Simulation summary

With ωB97X-D3(BJ), we obtain for the TS‡ of the gas-phase silylation SiH2Cl2 + Ta(N(CH3)2)5 → HN(CH3)2 + Ta(N(CH3)2)4(SiHCl2) (singlet path, step 1 of 2) a r_H–N (bond formed during the reaction) of 1.34 Å and a MBO of the H–N bond that forms in the reaction of 0.31.
Calculations on the product complex of the gas-phase silylation Ru(Me-amd)2(CO)2 + SiH2Cl2 → Ru(Me-amd)(SiHCl2)(CO)2 + HMe-amd (singlet; HMe-amd: N,N'-dimethylacetamidine, Me-amd: N,N'-dimethylacetamidinate) with ωB97X-D3(BJ) yield a r_H–N (bond formed during the reaction) of 1.01 Å and a MBO of the H–N bond that forms in the reaction of 0.92.
Calculations on the reactant complex of the gas-phase reaction Hf(N(CH3)2)4 + C6H5OH → Hf(OC6H5)(N(CH3)2)3 + HN(CH3)2 (singlet; second reactant: a molecular model of a phenolic hydroxyl; surface modeled: an oxidised carbon mask, or a resist) with ωB97X-D3(BJ) yield a r_H–N (bond formed during the reaction) of 1.80 Å and a MBO of the H–N bond that forms in the reaction of 0.08.